First-principles data

AcIr₂ (space group Fd3̄m, #227) was studied in r²SCAN, where its formation energy equals -0.6 eV/atom.
Within HSE, RbTmW₂O₈ (space group P1̄, #2) is found to have a formation energy of -2.6 eV/atom.
Within r²SCAN, LiCa₂Ge₃ (space group Pnnm, #58) is found to have a formation energy of -0.7 eV/atom.
Within r²SCAN, CeTa₂Ru₃ (space group P4/mmm, #123) is found to have a formation energy of -0.4 eV/atom.